{"compound": "α-cristobalite SiO2(101) with 4.9 single silanols per nm²", "system": "band of the Si-O stretch of OH bonded to Si and Zr (one mode per cell) at the reacting site before the step Zr-O-H* + HfCl4 → Zr-O-HfCl3* + HCl (earlier: ZrCl4 binds at O-H and loses Cl as HCl, then H2O replaces the grafted group's Cl with OH, releasing HCl (three times)), 1.6 nm² cell", "method": "rev-vdW-DF2", "remark": "not checked against measurements", "infrared intensity (per cell, field normal to the surface) [km/mol]": 14}